First-principles data

| Compound | Space group | Case | Theory | Remark | Result |
|---|---|---|---|---|---|
| single added Co atom in borophosphosilicate glass of composition B:P:Si = 3:2:14 | - | charge state q = +1, lowest-energy site per supercell, averaged over supercells | r2SCAN meta-GGA | the glass is a bond-switching model | Bader charge of Co 0.83 e; net spin moment 2 μB |
| interstitial Co in organosilicate glass (SiCOH) where methyl groups number one-third of the Si atoms | - | in charge state +1, mean value across supercells | r2SCAN meta-GGA | the glass is a bond-switching model | Bader charge of Co (at the start of migration) 0.82 e; net spin moment (at the start of migration) 2 μB; distance from Co to its nearest atom (at the start of migration) 2.05 Å; strain energy of the glass (at the start of migration) 0.58 eV |
| single interstitial Co atom in a-GeSe | - | charge state q = -1, lowest-energy site per supercell, averaged over supercells | r2SCAN meta-GGA | a learned potential made the glass; charge or spin leaves the guest in some cells | Bader charge of Co 0.30 e; net spin moment 2 μB |
| AlOs | Pm-3m, no. 221 | vacancy-mediated cobalt diffusion, Al-site substitutional–vacancy pair, vacancy also on the Al site | r2SCAN meta-GGA | in the lowest pair an atom of Os has filled the Al vacancy and left its own site empty | Bader charge of Co (in the lowest state) 0.35 e; magnetic moment of Co (in the lowest state) 1.79 μB; relaxation volume (in the lowest state) -3.5 Å³; shortest Co-Os distance (in the lowest state) 2.54 Å; shortest Co-Al distance (in the lowest state) 2.90 Å |
| an extra Co atom in amorphous SiO2 of low density | - | charge +1, mean over cells' lowest sites | r2SCAN meta-GGA | the glass is a bond-switching model | Bader charge of Co 0.81 e; net spin moment 2 μB |
| pristine Co(0001) | - | surface Co atom (bonded to 9 Co, and to C and O of the adsorbate; level with the adsorbate-free surface's top heavy atom; one of 3 alike) beside intact adsorbed tricarbonyl(1,3-cyclohexadiene)ruthenium, adsorbate coverage of 1.19 per nm² | r2SCAN on r2SCAN+rVV10 geometries | - | Bader charge of Co (ground state) 0.17 e; Bader charge of Co (with the core hole, counting its charge) 0.05 e; local spin moment of Co (ground state) 1.74 μB; local spin moment of Co (with the core hole) 0.45 μB; range of the initial-state Co 2p3/2 shifts over the like atoms (highest less lowest) 0.09 eV |